First-principles data

With PBE+D3(BJ), we obtain for Cd7S3Se2Te2 [Imm2, no. 44] an electron effective mass of 0.07 electron masses.